Simulation summary

An O atom (bonded to 1 Ga and 2 Zn; to 1 In, 1 Ga and 2 Zn without the defect; 3.58 Å from the defect) at interstitial H (charge -1; as H on metal; nearest metals Zn at 1.7 Å, Zn at 1.8 Å, Ga at 3.0 Å, Ga at 3.0 Å and Zn at 3.2 Å) in amorphous InGaZnO4 was studied in DFT (r2SCAN) (remark: not checked against measurements; a learned potential made the glass; usually not the lowest form at this charge; without the cell's charged background, about 0.2 eV higher per unit of positive charge; with the core hole its sign may differ), where its initial-state O 1s core-level binding energy shift relative to the O average in the defect-free film equals -0.16 eV and its O 1s binding energy shift in the initial-state approximation, relative to the same atom without the defect equals -0.29 eV.